Q: What does ωB97M-V/SMD//B3LYP-D4 with 12 explicit outer waters plus a DLPNO-CCSD(T) correction found without them give for the aqueous equilibrium [VO2(OH)2]⁻ ⇌ [VO3(OH)]²⁻ + H⁺ (remark: the same calculation in ωB97M-V/SMD missed its lab check; the method's mean absolute error on like measurements is 1.9 log units; a large T1 diagnostic)?
A: The negative base-10 logarithm of the acid dissociation constant at 25 °C is 8.9.

Task: estimate the PBE0-D3(BJ)/SMD//B3LYP-D4 with 12 explicit outer waters result for [CeF(H2O)7]3+ = [CeF(OH)(H2O)6]2+ + H+ (aqueous) (remark: the same calculation in ωB97M-V/SMD missed its lab check; the method's mean absolute error on like measurements is 2.2 log units).
Answer: negative base-10 logarithm of the acid dissociation constant at 25 °C 0.8

Task: estimate the LC-ωPBE-D3(BJ)/SMD//B3LYP-D4 with no outer waters and a literature proton hydration energy result for the dissociation of CH2O2 into H⁺ and CHO2⁻ in aqueous solution (ligand, in any protonation state: formate) (remark: the same calculation in ωB97M-V/SMD missed its lab check; the method's mean absolute error on like measurements is 3.8 log units).
Answer: negative base-10 logarithm of the acid dissociation constant at 25 °C 6.8

Q: What does ωB97M-V/SMD//B3LYP-D4 with no outer waters and a literature proton hydration energy give for the aqueous equilibrium [VO(OH)(H2O)4]⁺ ⇌ [VO(OH)2(H2O)2] + H2O + H⁺ (remark: this method missed its lab check; the method's mean absolute error on like measurements is 4.1 log units)?
A: The negative base-10 logarithm of the acid dissociation constant at 25 °C is 0.5 and the standard reaction free energy ΔG° at 25 °C is 2.9 kJ mol⁻¹.

Task: estimate the ωB97M-V/SMD//B3LYP-D4 with 12 explicit outer waters result for the dissociation of aqueous [TiO(H3PO4)(H2O)4]²⁺ into [TiO(H2PO4)(H2O)4]⁺ and H⁺ (ligand, in any protonation state: phosphate) (remark: this method missed its lab check; the method's mean absolute error on like measurements is 1.6 log units).
Answer: negative base-10 logarithm of the acid dissociation constant at 25 °C -1.0 and standard reaction free energy ΔG° at 25 °C -5.7 kJ mol⁻¹

Task: estimate the r2SCAN-D4/SMD//B3LYP-D4 with no outer waters and a literature proton hydration energy result for the reaction [Au(NH3)(H2O)]⁺(aq) ⇌ [Au(NH3)(OH)](aq) + H⁺(aq) (remark: the same calculation in ωB97M-V/SMD missed its lab check; the method's mean absolute error on like measurements is 4.0 log units).
Answer: negative base-10 logarithm of the acid dissociation constant at 25 °C 3.2

Task: estimate the ωB97M-V/SMD//B3LYP-D4 with 12 explicit outer waters result for the formation of the [WO(OH)4(H2O)]⁻ anion by H⁺ release from aqueous [WO(OH)3(H2O)2] (remark: this method missed its lab check; the method's mean absolute error on like measurements is 1.6 log units).
Answer: negative base-10 logarithm of the acid dissociation constant at 25 °C 5.8 and standard reaction free energy ΔG° at 25 °C 33.3 kJ mol⁻¹

Q: What does r2SCAN-D4/SMD//B3LYP-D4 with 12 explicit outer waters give for the conversion of aqueous [Zn(C3H4N2)(H2O)5]²⁺ to [Zn(C3H4N2)(OH)(H2O)3]⁺ and H⁺ accompanied by loss of one H2O (ligand, in any protonation state: imidazole) (remark: the same calculation in ωB97M-V/SMD missed its lab check; the method's mean absolute error on like measurements is 2.6 log units)?
A: The negative base-10 logarithm of the acid dissociation constant at 25 °C is 5.0.

Task: estimate the r2SCAN-D4/SMD//B3LYP-D4 with 12 explicit outer waters result for the deprotonation of [NbO(H2PO4)(OH)2(H2O)2] in water to give [NbO(HPO4)(OH)2(H2O)]⁻, H2O and H⁺ (ligand, in any protonation state: phosphate) (remark: the same calculation in ωB97M-V/SMD missed its lab check; the method's mean absolute error on like measurements is 2.6 log units).
Answer: negative base-10 logarithm of the acid dissociation constant at 25 °C 4.2

Task: estimate the ωB97M-V/SMD//B3LYP-D4 with no outer waters and a literature proton hydration energy result for the dissociation of C2HF3O2 into H⁺ and C2F3O2⁻ in aqueous solution (ligand, in any protonation state: trifluoroacetate) (remark: this method missed its lab check; the method's mean absolute error on like measurements is 3.0 log units).
Answer: negative base-10 logarithm of the acid dissociation constant at 25 °C -2.9 and standard reaction free energy ΔG° at 25 °C -16.5 kJ mol⁻¹

Q: What does LC-ωPBE-D3(BJ)/SMD//B3LYP-D4 with no outer waters and a literature proton hydration energy give for the reaction [Ru(OH)2(H2O)4]⁺(aq) ⇌ [Ru(OH)3(H2O)3](aq) + H⁺(aq) (remark: the same calculation in ωB97M-V/SMD missed its lab check; the method's mean absolute error on like measurements is 4.1 log units)?
A: The negative base-10 logarithm of the acid dissociation constant at 25 °C is 9.0.

Task: estimate the r2SCAN-D4/SMD//B3LYP-D4 with 12 explicit outer waters result for the formation of the [Si(C2O4)2(OH)(H2O)]⁻ anion by H⁺ release from aqueous [Si(C2O4)2(H2O)2] (ligand, in any protonation state: oxalate) (remark: the same calculation in ωB97M-V/SMD missed its lab check; the method's mean absolute error on like measurements is 2.6 log units).
Answer: negative base-10 logarithm of the acid dissociation constant at 25 °C 2.9